Calculated properties

1. Cl1 F1 O3 (space group R3m), (11-20) face: r2SCAN+rVV10 surface energy γ 0.07 J m⁻²
2. SrAcGaTiO6 (space group F-43m), (100) surface: r2SCAN meta-GGA (remark: may be polar) surface energy γ 1.51 J m⁻²